First-principles data

gas-phase ion-pair formation e⁻ + VH(vinyl)3 → VH(vinyl)2⁺ (rearranged) + C2H3⁻ + e⁻ | B2GP-PLYP-D3(BJ)//ωB97X-D3(BJ) (remark: not checked against measurements) | thermochemical onset at 0 K: 7.48 eV
amorphous InGaZnO4, O atom (bonded to 1 In, 1 Ga and 1 Zn; 2.68 Å from the defect) at interstitial H (charge +1; as a hydroxyl; nearest metals Ga at 2.5 Å, Ga at 2.5 Å, In at 2.8 Å, In at 2.8 Å and Ga at 3.2 Å) | r2SCAN (remark: not checked against measurements; a learned potential made the glass; includes a lasting rearrangement of the glass; without the cell's charged background, about 0.2 eV higher per unit of positive charge; with the core hole its sign may differ) | initial-state O 1s core-level binding energy shift relative to the O average in the defect-free film: -0.39 eV | initial-state O 1s core-level binding energy shift relative to the same atom in the defect-free structure: -0.23 eV
hafnium nitride [Fm-3m], indium diffusion by exchange with a vacancy, on N's site, paired with a vacancy of N | PBEsol on r2SCAN geometries (remark: the same calculation in r2SCAN missed its lab check) | activation energy for diffusion with a frozen-in vacancy concentration: 3.00 eV
α-cristobalite SiO$_2$(101) slab bearing 4.9 single silanols (≡Si-OH) per square nanometer of surface, band of the Zn-O stretch of O bonded to Hf and Zn (one mode per cell) at the reacting site after the step Zn-O-H* + Hf(NMe2)4 → Zn-O-Hf(NMe2)3* + HNMe2 (earlier: ZnMe2 binds at O-H and loses Me as CH4, then H2O replaces the grafted group's Me with OH, releasing CH4), 1.6 nm² cell | rev-vdW-DF2 (remark: such values missed their lab check in r2SCAN+rVV10; the product may have lower forms) | harmonic wavenumber: 431 cm^-1
amorphous In-Ga-Zn oxide (In:Ga:Zn = 1:3:6), Zn atom (bonded to 4 O at 1.90 to 2.04 Å), defect-free, quenched sample 7 | HSE06 on r2SCAN geometries (remark: such values missed their lab check; a learned potential made the glass) | nuclear quadrupole coupling constant C_Q of ⁶⁷Zn: 20.1 MHz
adsorbate-free wurtzite-type ZnO(10-10), F atom (in F5W; bonded to W, and to Zn of the surface) of the adsorbed product of the step WF6 → WF5* + F*, coverage 0.75 per nm² | HSE06 ΔSCF on r2SCAN+rVV10 geometries (remark: its lab check passed, but had no case like this; the product may have lower forms; less sure, as electrons probably drifted into a level that the hole pulls down) | F 1s binding energy (referenced to the vacuum level of the adsorbate-free surface, calibrated to one measured line): 691.29 eV
Pca2₁ Hf$_{0.5}$Zr$_{0.5}$O$_2$ with 3.12% Ba on cation sites, compensated by vacancies on 1.56% of O sites, (001) film at +1% biaxial strain, one quasi-random Zr16Hf15BaO63 cell, uniform polarization reversal through the tetragonal structure | HSE06 on r2SCAN+rVV10 geometries (remark: the tetragonal structure is distorted) | calculated band gap E$_g$ (at the transition state): 5.45 eV
pristine rhodium (111) substrate, intact adsorbed SiH3(NiPr2), coverage 1.01 per nm² | r2SCAN on r2SCAN+rVV10 geometries (remark: at best metastable, as a reacted form is lower) | work function after adsorption: 4.66 eV
nitrogen substituting for oxygen near the interface of amorphous SiO$_2$ on amorphous InGaZnO$_4$, 2.5 Å into the amorphous InGaZnO4 from interface 1, at a site bonded to 1 Ga + 1 In + 1 Zn | TASK (remark: one site in one model; a metastable level in HSE06; a nearby site is lower; a lower state of another sort isn't counted; includes a wider rearrangement of the stack; not converged with the cell's size; an unsure charge correction; its depth differs with its charge; the same calculation in HSE06 missed its lab check) | thermodynamic transition level ε(+5/+4) relative to the valence band maximum of amorphous InGaZnO$_4$: 1.23 eV
amorphous In-Ga-Zn-O (In:Ga:Zn = 3:1:1), O atom (bonded to 3 In at 2.06 to 2.13 Å), defect-free, quenched sample 5 | HSE06 on r2SCAN geometries (remark: such values missed their lab check; a learned potential made the glass) | NQCC C_Q for ¹⁷O: 2.94 MHz
reaction Co(acac)2* → Co(CH3C(O)CHC(CH2)O)(acac)* + H* on Co/Si-terminated CoSi(100) precovered with 2.6 N(CH3)2 per nm², 1.56 nm² cell, acac: acetylacetonate | RPBE//rev-vdW-DF2 | energy of the activated complex relative to the reactant in the gas phase: 3.18 eV | transition-state destabilization relative to the clean surface, both energies referenced to the gas (positive = less stable): 2.55 eV
zinc blende indium phosphide, chromium substitutional on indium (Cr$_{\mathrm{In}}$), neutral, 3 unpaired electrons, 1e20 defects/cm³ | PBEsol (partly with r2SCAN force constants) + T-matrix and Boltzmann transport (remark: the same calculation in r2SCAN missed its lab check; leaves out scattering by the defect's spin or reorientation; rough, as its electronic state depends on the k-points; sensitive to a small gap between the defect's levels) | average inverse relaxation time for phonon-defect scattering at 0.5 THz: 7.1 ns⁻¹ | average inverse relaxation time for phonon-defect scattering at 1 THz: 230 ns⁻¹ | average inverse relaxation time for phonon-defect scattering at 1.5 THz: 52 ns⁻¹ | average inverse relaxation time for phonon-defect scattering at 2 THz: 57 ns⁻¹ | average inverse relaxation time for phonon-defect scattering at 3 THz: 59 ns⁻¹
Si$_{36}$F$_8$O$_{68}$ model of FSG (SiOF) containing 7 atom % F, one NH3 molecule, at one cell's bottleneck, in a ring of 10 Si and 10 O atoms, centred 2.28 Å from the nearest atom of the undisturbed glass, closest contact H to O 2.07 Å | PBE0-D3(BJ) on r2SCAN+rVV10 geometries (remark: not checked against measurements; the glass is a bond-switching model) | gas permeation barrier, taken as the maximum insertion energy along the easiest path through the glass with respect to the free gas: 0.15 eV | energy barrier for diffusion along the easiest path through the glass (highest point minus lowest-energy site): 0.75 eV
ferroelectric Pca2_1 HfO$_2$(111) film sandwiched between Ru(0001) electrodes under short-circuit conditions, 6 cation planes thick, hcp Ru strained to fit the film, abrupt single-domain model, polarization counted from cubic fluorite, with 1/2 O removed and 1/2 F added for each outermost cation at its top interface, polarized away from the top interface | RPBE on r2SCAN+rVV10 geometries (remark: not checked against measurements) | top-interface n-type SBH change from its stoichiometric value: -0.24 eV
H$_3$PO$_4$(aq) + Sn(OH)$_3$(OSiF$_3$)(aq) → SiF$_3$(OP(O)(OH)$_2$)(aq) + Sn(OH)$_4$(aq), undissociated molecules at 1 mol/L in pure water, no explicit solvent | ωB97M-V/SMD//B3LYP-D4 (remark: checked against only a few measurements) | Gibbs free energy change for the reaction at 25 °C: 25.7 kJ mol⁻¹ | electronic energy difference ΔE$_{el}$ (products minus reactants): 31.6 kJ mol⁻¹
aqueous [Pd(C2HO4)(H2O)3]⁺, square planar, singlet, ligand bound by 1 carboxyl O, protonated at carboxyl O; ligand, in any protonation state: oxalate | B3LYP-D4/C-PCM with no outer waters | d(Pd–O_carboxyl): 2.001 Å | shortest Pd–O(water) distance: 2.035 Å | max. palladium–water bond length r(Pd–O$_w$): 2.060 Å
gaseous SnHCl2, name: dichlorohydridotin | G0W0@ωB97X-D3(BJ)//ωB97X-D3(BJ) (remark: not checked against measurements) | binding energy of the occupied level numbered 7 from the HOMO, degenerate sets counted once: 13.1 eV | binding energy of the occupied level numbered 8 from the HOMO, degenerate sets counted once: 13.4 eV | binding energy of the occupied level numbered 9 from the HOMO, degenerate sets counted once: 13.5 eV | binding energy of the occupied level numbered 10 from the HOMO, degenerate sets counted once: 16.6 eV | binding energy of the occupied level numbered 11 from the HOMO, degenerate sets counted once: 17.2 eV | binding energy of the occupied level numbered 12 from the HOMO, degenerate sets counted once: 24.8 eV
surface reaction HCOOH_ads → CHOH_ads + O_ads on Ru(0001) with 5.9 × 10¹⁴ cm⁻² of preadsorbed Cl, 1.02 nm² cell | RPBE//rev-vdW-DF2 (remark: not checked against measurements; an adsorbed state may be short-lived) | reaction energy relative to isolated adsorbed species, without coadsorbate interactions: 0.54 eV
gaseous SiCl3(hfac), name: trichloro(hexafluoroacetylacetonato)silane | r2SCAN-D4//ωB97X-D3(BJ) (remark: not checked against measurements) | vertical ionization potential: 10.10 eV | adiabatic ionisation potential (AIP): 9.75 eV | E(neutral) − E(anion) with both at the neutral equilibrium geometry: 1.53 eV | adiabatic electron affinity: 3.01 eV | vertical photodetachment energy of the anion: 3.66 eV
the transition state of the gas-phase abstraction Sc(Me-amd)3 + OH → Sc(CH3NC(CH2)NCH3)(Me-amd)2 + H2O, doublet path; Me-amd: N,N'-dimethylacetamidinate | ωB97X-D3(BJ) | imaginary frequency magnitude: 1345 cm^-1 | Hirshfeld fragment charge (first reactant): 0.12 e | net spin population (α − β) on the first reactant moiety: 0.38
baddeleyite (zirconia), yttrium-magnesium pair (Y$_{\mathrm{Zr}}$–Mg$_{\mathrm{Zr}}$), charge 0, spin 1/2, about C1 symmetry, nucleus: Zr with 7 O at 2.06 to 2.32 Å, 2.32 Å from the atom with the most spin | HSE06 (remark: the isotropic part is numerically unsure by about 3 MHz; the isotropic part lacks core polarization) | ⁹¹Zr isotropic hyperfine coupling constant: 3.83 MHz
H-saturated Si(001)-(2×1) surface, reaction GeH3SiH3(g) + H* → SiH3* + GeH4(g) (exchange with a surface group; the molecule's Si atom gives one of its own H atoms to the leaving group, and takes the surface's) at a surface Ge atom next to Si, 2.36 nm² cell | HSE06-D3(BJ)//r2SCAN+rVV10 (remark: not checked against measurements) | adsorption energy prior to reaction (negative values indicate binding): -0.54 eV | energy of reaction ΔE$_r$ (reactants and products both separated): -0.37 eV | energy of the adsorbed products relative to the separated reactants, prior to desorption: -0.59 eV | volatile by-product desorption energy: 0.22 eV
otherwise clean GaSb(110) surface, reaction Cl* + H* → HCl(g) (recombinative desorption) at two top atoms that face each other across a trough (Ga-Cl and Sb-H), 1.58 nm² cell | transition-state theory on ωB97M-V//r2SCAN+rVV10 (remark: r2SCAN+rVV10 missed its lab check on barriers; the products lie above the transition state) | log10 of k in 1/s for the activated step at a temperature of 400 °C: 7.4 | log10 of k in 1/s for the activated step at a temperature of 550 °C: 8.4 | log10 of k in 1/s for the activated step at a temperature of 700 °C: 9.1
monoclinic hafnium oxide [P2$_1$/c], copper-nitrogen pair (Cu$_{\mathrm{i}}$–N$_{\mathrm{O}}$), charge +2, on the O site with 3 Hf at 2.04 to 2.14 Å | r2SCAN | net Bader charge of one oxygen atom located 3.7 Å from the centre of the defect: -1.29 e | net Bader charge of one oxygen atom located 3.8 Å from the centre of the defect: -1.34 e | net Bader charge of one hafnium atom located 4.2 Å from the centre of the defect: 2.67 e | net Bader charge of one oxygen atom located 4.4 Å from the centre of the defect: -1.34 e | net Bader charge of one oxygen atom located 5.2 Å from the centre of the defect: -1.34 e